Within PBEsol on r2SCAN+rVV10 geometries, a free-standing (011) film of 12 cation layers cut from non-polar orthorhombic (Pbcn) ZrO2 (indexed on a 5.0 × 5.6 × 5.2 Å cell, bare) (remark: not checked against measurements; the Pbcn crystal isn't quite a minimum; it may have no barrier to the lower form; only metastable) is found to have an E_surf (mean of both faces) of 1.58 J m⁻² and a ΔE vs. bulk monoclinic (P21/c) of 475.2 meV per cation.

a free-standing (001) film of 6 cation layers cut from tetragonal (P42/nmc) Hf0.5Zr0.5O2 (indexed on a 3.6 × 3.6 × 5.2 Å cell, Hf and Zr in alternate planes, with 1 × (O added as a peroxide) on each face per 26 Å² cell) was studied in HSE06 on r2SCAN+rVV10 geometries (remark: not checked against measurements; it may have no barrier to the lower form; only metastable), where its E_surf (mean of both faces, relative to the crystal and free O2 at 0 K) equals 1.45 J m⁻², its relative energy (references: bulk monoclinic P21/c and free O2, 0 K) equals 510.2 meV per cation and its absolute vacuum-level difference between the two surfaces equals 0.00 eV.